DFT results

formula & system & functional & remark & energy barrier with respect to the adsorbed state [eV] & ETS − E(separated reactants) [eV] \\
\hline
methylated amorphous SiO2 with 2.8 Si-CH3/nm² and 1.4 OH/nm² (model of SiOCH) & reaction O-H* + PH2(tBu) → O-PH(tBu)* + H2 (PH2(tBu) = (tert-butyl)phosphine), slab cell with a surface area of 1.45 nm² & r2SCAN+rVV10 & this method missed its lab check on barriers; one patch of a glass that a learned potential made; the slab may have a lower form & 2.88 & 2.21 \\